DFT results

Within PET-MAD-S 1.6 (machine-learned potential), YLaF6 in P2/m, monoclinic is found to have a ΔH_f of -4.42 eV/atom.